DFT results

When Hf3N5Zr2 [R-3m] (-1.5% biaxial strain parallel to (0001)) is calculated with PBE, the average DOS within approximately ±0.2 eV of the Fermi level is 0.330 states/eV per atom, the energy relative to the unstrained structure is 7.880 meV/atom and the mean in-plane stress σ∥ (positive = tensile) is -7.070 GPa.
We ran PBEsol on Rb2N2O3Se2S [Pm] (-0.8% biaxial strain in the (001) plane) and found that its a-axis lattice constant is 5.619 angstrom, its b is 6.210 angstrom, its c lattice constant is 6.764 angstrom, its density is 3.090 g/cm3, its mean NN distance is 1.772 angstrom and its d_min(N–first shell) is 1.242 angstrom.
When a sheet of HfPt2SSe5 (-2% uniaxial strain along a shortest lattice vector) is calculated with PW91, the calculated band-gap energy is 0.64 eV.
We ran WC on NiSi2Ti [P4/mmm] (remark: doubtful: it includes the strain energy of another functional's geometry) and found that its ΔHf is -0.57 eV atom⁻¹.
When Cu3Au-type Ag3Au is calculated with LDA, the average DOS within approximately ±0.2 eV of the Fermi level is 0.250 states/eV per atom and the ⟨vF⟩ is 11.20 10⁵ m/s.
When C3Si2Ti [P3m1] is calculated with LDA (remark: doubtful: it includes the strain energy of another functional's geometry), the ΔHf is -0.14 eV atom⁻¹.
When Ag2AuInPd [R3m] (-1.2% biaxial strain parallel to (0001)) is calculated with MACE-MPA-0 (machine-learned potential), the energy relative to the unstrained structure is 1.603 meV/atom and the mean in-plane stress σ∥ (positive = tensile) is -1.197 GPa.
We ran PBEsol on AlTiW [P-6m2] and found that its softest optical mode frequency at q = 0 (negative if unstable) is -99.55 1/cm.
When KNa2Cl3 [Immm] (+2% uniaxial strain along [100]) is calculated with AM05, the V/N is 26.4 A^3/atom.
We ran PBE on B2CrNi2Zr [P-62m] and found that its a-axis lattice constant is 8.413 angstrom and its c lattice constant is 3.177 angstrom.
We ran AM05 on GaAl2Sb3 [Imm2] (+1% uniaxial strain along [010]) and found that its calculated lowest direct bandgap is 0.704 eV.
When NbS4Te4W3 [Pm] is calculated with optB86b-vdW, the average DOS within approximately ±0.4 eV of the Fermi level is 0.356 states/eV per atom.
When AuSSbSe [R3m] (3 GPa) is calculated with HSE06@PBE, the calculated band-gap energy is 0.95 eV.
When MoN2Nb [P-3m1] is calculated with PBEsol, the V/N is 10.2 A^3/atom.
We ran PET-OMat-S (machine-learned potential) on CoF4Ni [Cmmm] and found that its softest optical mode frequency at q = 0 (negative if unstable) is 73.22 1/cm.
When HfTiO4 [P-4m2] is calculated with SevenNet-l3i5 (machine-learned potential), the V/N is 10.7 A^3/atom.